Simulation summary

- Ca2Cu5Al2 (P4/mmm, tetragonal): r²SCAN (remark: doubtful) DOS near EF (about ±0.2 eV) 0.475 states/eV per atom
- calcium orthostannate (Ca2SnO4) (Pbam, orthorhombic), under biaxial strain of +3% in the (100) plane: HSE06+BSE index of refraction at 589 nm (excitons included) 2.042
- Sc4Ti2N (I4/mmm): PBEsol+SOC DOS near EF (about ±0.2 eV) 1.520 states/eV per atom, max. atomic spin moment ms 1.106 Bohr magnetons, largest magnitude of the atomic orbital moment μL 0.018 Bohr magnetons
- Ta3Cr2 (I4/mmm), +3.6% biaxial strain in the (001) plane: GGA-PBEsol mean atomic volume 15.6 Å^3/atom
- Cd2Zn4Se3Te3 (P3m1, trigonal): M06-SX calculated band-gap energy 1.03 eV
- Al6PAs5 (R3): r²SCAN bulk modulus B 79 GPa
- YSc6InN8 (C2/m, monoclinic): rSCAN mean atomic volume 12.0 Å^3/atom
- Mg5ZnSe5Te (P3): r²SCAN mass per unit volume 3.675 g/cm^3, mean distance to the closest neighbouring atom 2.545 angstrom, a-axis length 7.343 angstrom, lattice parameter c 6.863 angstrom, average distance from the Mg site to its 4 nearest neighbors 2.614 angstrom
- Tl2Mn3Se4 (Fmmm, orthorhombic): r²SCAN (remark: not the ground state) total magnetic moment per atom 1.06 Bohr magnetons per atom
- YLuFe2In4 (Amm2): MACE-MPA-0 (machine-learned potential) E_form -0.13 eV/atom
- Mg2Al2Se5 (P-3m1, trigonal): HSE06+D3 calculated band-gap energy 2.21 eV
- NiCuZn2Se4 (I-42m, tetragonal): DFT-LDA DOS near EF (about ±0.2 eV) 0.635 states/eV per atom